With LAK on r2SCAN geometries, we obtain for an O atom (bonded to 1 In, 2 Ga and 1 Zn; 3.28 Å from the defect) at interstitial H (charge +1; as a hydroxyl; nearest metals Ga at 2.4 Å, Zn at 2.5 Å, Ga at 3.1 Å, Ga at 3.2 Å and Ga at 3.3 Å) in amorphous oxide with a metal composition of In:Ga:Zn = 1:4:1 (remark: such values missed their lab check; a learned potential made the glass; includes a lasting rearrangement of the glass; the sign means little, as η is near 1) a quadrupole coupling C_Q of ¹⁷O of -1.44 MHz.
Calculations on an O atom (bonded to 2 In, 1 Ga and 1 Zn; 3.41 Å from the defect) at two interstitial H from a split H2 (charge 0; as one H on metal and a hydroxyl; the metals nearest to either H are Zn at 1.9 Å, In at 1.9 Å, Ga at 2.4 Å, In at 2.5 Å and Zn at 3.2 Å) in amorphous InGaZnO4 with a low mass density of 4.75 g cm⁻³ with HSE06 on r2SCAN geometries (remark: such values missed their lab check; a learned potential made the glass) yield a quadrupole coupling C_Q of ¹⁷O of 2.08 MHz.
With HSE06 on r2SCAN geometries, we obtain for an O atom (bonded to 3 Ga; 2.76 Å from the defect) at an O vacancy holding one H (charge -1; as H on metal; the missing O was bonded to 2 Ga and 1 Zn; nearest metals Ga at 1.4 Å, Zn at 1.8 Å, Ga at 2.2 Å, Ga at 3.1 Å and Ga at 3.2 Å) in amorphous gallium-zinc oxide (2:1 Ga:Zn) (remark: such values missed their lab check; a learned potential made the glass; metals trap two of the electrons) a quadrupole coupling C_Q of ¹⁷O of 6.33 MHz.
With LAK on r2SCAN geometries, we obtain for an O atom (bonded to 2 Ga and 2 Zn; 3.82 Å from the defect) at interstitial H (charge +1; as a hydroxyl; nearest metals Ga at 2.4 Å, Zn at 2.6 Å, Ga at 2.7 Å, Zn at 2.9 Å and Ga at 3.1 Å) in amorphous gallium-zinc oxide (1:1 Ga:Zn) (remark: such values missed their lab check; a learned potential made the glass) a quadrupole coupling C_Q of ¹⁷O of 2.38 MHz.
With HSE06 on r2SCAN geometries, we obtain for an O atom (bonded to 3 In and 1 Zn; 2.94 Å from the defect) at interstitial H (charge +1; as a hydroxyl; nearest metals In at 2.6 Å, In at 2.8 Å, In at 2.9 Å, In at 2.9 Å and In at 3.1 Å) in amorphous In-Zn oxide (In:Zn = 5:1) (remark: such values missed their lab check; a learned potential made the glass) a quadrupole coupling C_Q of ¹⁷O of 3.12 MHz.
Calculations on an O atom (bonded to 1 Ga and 3 Zn; 3.47 Å from the defect) at an O vacancy holding two H (charge +2; as one H on metal and a hydroxyl; the missing O was bonded to 2 In and 1 Zn; nearest metals In at 1.8 Å, Zn at 2.5 Å, Zn at 2.7 Å, In at 2.8 Å and Zn at 3.2 Å) in amorphous oxide with a metal composition of In:Ga:Zn = 2:1:2 with LAK on r2SCAN geometries (remark: such values missed their lab check; a learned potential made the glass; the structure isn't a minimum in HSE06; includes a lasting rearrangement of the glass) yield a quadrupole coupling C_Q of ¹⁷O of 2.40 MHz.
Calculations on an O atom (bonded to 1 Ga and 2 Zn; 3.20 Å from the defect) at interstitial H (charge -1; as H on metal; nearest metals Zn at 1.6 Å, Zn at 2.0 Å, Zn at 2.4 Å, Ga at 2.5 Å and Ga at 2.9 Å) in amorphous Ga-Zn oxide (Ga:Zn = 1:2) with r²SCAN (remark: such values missed their lab check; a learned potential made the glass; usually not the lowest form at this charge; includes a lasting rearrangement of the glass) yield a quadrupole coupling C_Q of ¹⁷O of -4.11 MHz and a field-gradient asymmetry η of 0.72.
Calculations on an O atom (bonded to 3 Ga and 1 Zn; 3.32 Å from the defect) at an O vacancy (charge +2; the missing O was bonded to 3 Ga; nearest metals Ga at 2.2 Å, Ga at 2.5 Å, Ga at 2.6 Å, Ga at 3.1 Å and Zn at 3.1 Å) in amorphous Ga-Zn oxide (Ga:Zn = 5:1) with HSE06 on r2SCAN geometries (remark: such values missed their lab check; a learned potential made the glass) yield a quadrupole coupling C_Q of ¹⁷O of 2.94 MHz.
With HSE06 on r2SCAN geometries, we obtain for an O atom (bonded to 3 In and 1 Zn; 3.37 Å from the defect) at interstitial H (charge -1; as a hydroxyl; nearest metals Zn at 2.3 Å, Zn at 2.6 Å, In at 2.7 Å, In at 2.9 Å and In at 2.9 Å) in amorphous oxide with a metal composition of In:Ga:Zn = 5:1:6 (remark: such values missed their lab check; a learned potential made the glass; it may ionize in a larger cell; metals trap two of the electrons, and in HSE06 such forms are almost never as stable as charge +1; includes a lasting rearrangement of the glass) a quadrupole coupling C_Q of ¹⁷O of 3.35 MHz.
Calculations on an O atom (bonded to 1 In and 3 Zn; 3.24 Å from the defect) at an O vacancy holding one H (charge +1; as H on metal; the missing O was bonded to 4 Zn; nearest metals Zn at 1.9 Å, Zn at 1.9 Å, Zn at 2.4 Å, Zn at 3.1 Å and Zn at 3.2 Å) in amorphous indium-zinc oxide (1:2 In:Zn) with r²SCAN (remark: such values missed their lab check; a learned potential made the glass) yield a quadrupole coupling C_Q of ¹⁷O of 3.26 MHz and a field-gradient asymmetry η of 0.85.
With LAK on r2SCAN geometries, we obtain for an O atom (bonded to 4 In; 3.26 Å from the defect) at an O vacancy holding two H (charge +2; as one H on metal and a hydroxyl; the missing O was bonded to 4 In; nearest metals In at 2.1 Å, In at 2.5 Å, In at 2.6 Å, In at 3.1 Å and In at 3.7 Å) in amorphous oxide with a metal composition of In:Ga:Zn = 3:1:1 (remark: such values missed their lab check; a learned potential made the glass; the sign means little, as η is near 1) a quadrupole coupling C_Q of ¹⁷O of -1.64 MHz.
Calculations on an O atom (bonded to 2 In and 1 Zn; 1.80 Å from the defect) at an O vacancy with one H 4.2 Å away (charge +1; as H on metal; the missing O was bonded to 3 In and 1 Zn; the metals nearest to the vacant site are In at 2.0 Å, In at 2.3 Å, In at 2.5 Å, Zn at 2.6 Å and Zn at 2.6 Å) in amorphous indium-zinc oxide (1:1 In:Zn) with r²SCAN (remark: such values missed their lab check; a learned potential made the glass) yield a quadrupole coupling C_Q of ¹⁷O of 4.14 MHz and a field-gradient asymmetry η of 0.52.
Calculations on an O atom (bonded to 2 In and 1 Ga; 3.55 Å from the defect) at an O vacancy (charge +2; the missing O was bonded to 1 In and 2 Ga; nearest metals Ga at 1.7 Å, In at 2.3 Å, Ga at 2.9 Å, Ga at 3.0 Å and In at 3.5 Å) in amorphous oxide with a metal composition of In:Ga:Zn = 3:2:1 with HSE06 on r2SCAN geometries (remark: such values missed their lab check; a learned potential made the glass) yield a quadrupole coupling C_Q of ¹⁷O of 6.09 MHz.
Calculations on an O atom (bonded to 3 In and 1 Zn; 1.81 Å from the defect) at interstitial H (charge -1; as a hydroxyl; nearest metals Zn at 2.3 Å, Zn at 2.4 Å, Zn at 2.5 Å, Zn at 2.6 Å and In at 2.8 Å) in amorphous In-Ga-Zn oxide (In:Ga:Zn = 2:1:3) with LAK on r2SCAN geometries (remark: such values missed their lab check; a learned potential made the glass; metals trap two of the electrons, and in HSE06 such forms are almost never as stable as charge +1; includes a lasting rearrangement of the glass; the sign means little, as η is near 1) yield a quadrupole coupling C_Q of ¹⁷O of -1.79 MHz.
With LAK on r2SCAN geometries, we obtain for an O atom (bonded to 3 In and 1 Zn; to 1 In and 2 Zn without the defect; 2.65 Å from the defect) at interstitial H (charge -1; as H on metal; nearest metals Zn at 1.7 Å, In at 1.9 Å, Zn at 2.8 Å, Zn at 3.0 Å and Zn at 3.4 Å) in amorphous indium-zinc oxide (2:1 In:Zn) (remark: such values missed their lab check; a learned potential made the glass; usually not the lowest form at this charge; includes a lasting rearrangement of the glass) a quadrupole coupling C_Q of ¹⁷O of -2.01 MHz.
With LAK on r2SCAN geometries, we obtain for an O atom (bonded to 1 In and 2 Ga; 3.04 Å from the defect) at interstitial H (charge +1; as a hydroxyl; nearest metals Ga at 2.4 Å, In at 2.6 Å, In at 2.7 Å, In at 3.4 Å and In at 3.6 Å) in amorphous indium-gallium oxide (3:1 In:Ga) (remark: such values missed their lab check; a learned potential made the glass) a quadrupole coupling C_Q of ¹⁷O of 4.35 MHz.
Calculations on an O atom (bonded to 1 Ga and 2 Zn at 1.81 to 1.97 Å) (the higher in coupling of 2 such) in amorphous oxide with a metal composition of In:Ga:Zn = 1:3:6 (non-defective cell, melt-quench realization 8) with r2SCAN with semicore states (remark: such values missed their lab check; a learned potential made the glass) yield a quadrupole coupling C_Q of ¹⁷O of 4.59 MHz.
Calculations on an O atom (bonded to 1 In, 1 Ga and 1 Zn; 3.65 Å from the defect) at an O vacancy with one H 3.4 Å away (charge -1; as H on metal; the missing O was bonded to 1 Ga and 3 Zn; the metals nearest to the vacant site are Zn at 1.5 Å, Ga at 1.6 Å, Zn at 2.8 Å, Zn at 3.3 Å and Zn at 3.4 Å) in amorphous oxide with a metal composition of In:Ga:Zn = 1:1:2 with LAK on r2SCAN geometries (remark: such values missed their lab check; a learned potential made the glass; metals trap two of the electrons, and in HSE06 such forms are almost never as stable as charge +1) yield a quadrupole coupling C_Q of ¹⁷O of 2.87 MHz.
With HSE06 on r2SCAN geometries, we obtain for an O atom (bonded to 3 Ga; 3.29 Å from the defect) at interstitial H (charge +1; as a hydroxyl; nearest metals Ga at 2.5 Å, Ga at 2.6 Å, In at 2.8 Å, Ga at 2.8 Å and In at 2.9 Å) in amorphous In-Ga oxide (In:Ga = 1:5) (remark: such values missed their lab check; a learned potential made the glass) a quadrupole coupling C_Q of ¹⁷O of 5.67 MHz.
Calculations on an O atom (bonded to 1 In and 3 Zn at 1.98 to 2.12 Å) in amorphous indium-zinc oxide (1:3 In:Zn) (non-defective cell, melt-quench realization 7) with r2SCAN with semicore states (remark: such values missed their lab check; a learned potential made the glass) yield a quadrupole coupling C_Q of ¹⁷O of 2.88 MHz.
With r²SCAN, we obtain for an O atom (bonded to 3 In and 1 Ga; 2.87 Å from the defect) at an O vacancy with one H 4.1 Å away (charge -1; as H on metal; the missing O was bonded to 3 In and 1 Ga; the metals nearest to the vacant site are In at 1.6 Å, In at 1.7 Å, In at 2.5 Å, In at 3.3 Å and In at 3.4 Å) in amorphous oxide with a metal composition of In:Ga:Zn = 4:1:1 (remark: such values missed their lab check; a learned potential made the glass; it may ionize in a larger cell; metals trap two of the electrons, and in HSE06 such forms are almost never as stable as charge +1) a quadrupole coupling C_Q of ¹⁷O of -1.92 MHz and a field-gradient asymmetry η of 0.73.
With LAK on r2SCAN geometries, we obtain for an O atom (bonded to 3 In at 2.07 to 2.09 Å) in amorphous In-Ga oxide (In:Ga = 2:1) (defect-free, quenched sample 6) (remark: such values missed their lab check; a learned potential made the glass) a quadrupole coupling C_Q of ¹⁷O of 4.08 MHz.
Calculations on an O atom (bonded to 2 Ga and 2 Zn; 3.13 Å from the defect) at an O vacancy holding one H (charge +1; as H on metal; the missing O was bonded to 1 Ga and 2 Zn; nearest metals Zn at 1.7 Å, Zn at 1.8 Å, Ga at 2.9 Å, Zn at 3.0 Å and Zn at 3.5 Å) in amorphous Ga-Zn oxide (Ga:Zn = 1:5) with r²SCAN (remark: such values missed their lab check; a learned potential made the glass) yield a quadrupole coupling C_Q of ¹⁷O of -1.75 MHz and a field-gradient asymmetry η of 0.58.
Calculations on an O atom (bonded to 2 In and 1 Ga at 1.86 to 2.19 Å) in amorphous In-Ga oxide (In:Ga = 1:1) (defect-free, quenched sample 6) with r2SCAN with semicore states (remark: such values missed their lab check; a learned potential made the glass) yield a quadrupole coupling C_Q of ¹⁷O of 3.88 MHz.
With LAK on r2SCAN geometries, we obtain for an O atom (bonded to 2 Ga and 1 Zn; 2.82 Å from the defect) at an O vacancy holding two H (charge +2; as one H on metal and a hydroxyl; the missing O was bonded to 2 Ga and 1 Zn; nearest metals Ga at 1.6 Å, Zn at 2.7 Å, Ga at 2.8 Å, Ga at 2.8 Å and Ga at 3.1 Å) in amorphous oxide with a metal composition of In:Ga:Zn = 1:2:1 (remark: such values missed their lab check; a learned potential made the glass) a quadrupole coupling C_Q of ¹⁷O of 5.54 MHz.
With LAK on r2SCAN geometries, we obtain for an O atom (bonded to 1 In and 2 Ga at 1.84 to 2.10 Å) (the lower in coupling of 2 such) in amorphous oxide with a metal composition of In:Ga:Zn = 2:3:1 (non-defective cell, melt-quench realization 4) (remark: such values missed their lab check; a learned potential made the glass; the sign means little, as η is near 1) a quadrupole coupling C_Q of ¹⁷O of -4.83 MHz.
With HSE06 on r2SCAN geometries, we obtain for an O atom (of a hydroxyl; neighbours Zn at 2.14 Å (which has 4 O), In at 2.24 Å (6 O), In at 2.38 Å (6 O); H at 0.988 Å; 0.99 Å from the defect) at interstitial H (charge -1; as a hydroxyl; nearest metals In at 2.6 Å, In at 2.6 Å, In at 2.8 Å, In at 2.9 Å and Zn at 2.9 Å) in amorphous In-Ga-Zn oxide (In:Ga:Zn = 10:1:1) (remark: such values missed their lab check; a learned potential made the glass; metals trap two of the electrons, and in HSE06 such forms are almost never as stable as charge +1; includes a lasting rearrangement of the glass) a quadrupole coupling C_Q of ¹⁷O of -5.50 MHz and a field-gradient asymmetry η of 0.28.
Calculations on an O atom (bonded to 2 Ga and 2 Zn; 3.50 Å from the defect) at interstitial H (charge -1; as a hydroxyl; nearest metals Zn at 2.3 Å, Zn at 2.5 Å, Zn at 2.5 Å, Zn at 2.6 Å and Ga at 2.9 Å) in amorphous oxide with a metal composition of In:Ga:Zn = 1:1:4 with HSE06 on r2SCAN geometries (remark: such values missed their lab check; a learned potential made the glass; it may ionize in a larger cell; metals trap two of the electrons, and in HSE06 such forms are almost never as stable as charge +1; includes a lasting rearrangement of the glass) yield a quadrupole coupling C_Q of ¹⁷O of -2.98 MHz.
Calculations on an O atom (bonded to 1 In, 1 Ga and 1 Zn; 2.83 Å from the defect) at an O vacancy with one H 3.8 Å away (charge -1; as H on metal; the missing O was bonded to 3 Ga; the metals nearest to the vacant site are Ga at 1.4 Å, In at 2.1 Å, Zn at 2.4 Å, Ga at 3.3 Å and Ga at 3.4 Å) in amorphous oxide with a metal composition of In:Ga:Zn = 1:3:2 with r²SCAN (remark: such values missed their lab check; a learned potential made the glass; metals trap two of the electrons, and in HSE06 such forms are almost never as stable as charge +1) yield a quadrupole coupling C_Q of ¹⁷O of 4.86 MHz and a field-gradient asymmetry η of 0.18.
With r²SCAN, we obtain for an O atom (bonded to 1 In and 3 Ga; 2.62 Å from the defect) at an O vacancy holding two H (charge 0; as two H on metals; the missing O was bonded to 3 Ga; nearest metals Ga at 1.9 Å, Ga at 2.3 Å, Ga at 2.4 Å, Ga at 2.9 Å and Ga at 3.0 Å) in amorphous In-Ga oxide (In:Ga = 1:2) (remark: such values missed their lab check; a learned potential made the glass) a quadrupole coupling C_Q of ¹⁷O of 3.16 MHz and a field-gradient asymmetry η of 0.52.
With HSE06 on r2SCAN geometries, we obtain for an O atom (neighbours Ga at 1.75 Å (which has 3 O), Ga at 1.81 Å (4 O); 2.66 Å from the defect) at an O vacancy (charge +2; the missing O was bonded to 3 Ga; nearest metals Ga at 2.4 Å, Ga at 2.5 Å, Ga at 2.7 Å, Ga at 3.1 Å and Ga at 3.7 Å) in amorphous-phase Ga2O3 (remark: such values missed their lab check; a learned potential made the glass; includes a lasting rearrangement of the glass; the sign means little, as η is near 1) a quadrupole coupling C_Q of ¹⁷O of 5.08 MHz and a field-gradient asymmetry η of 0.92.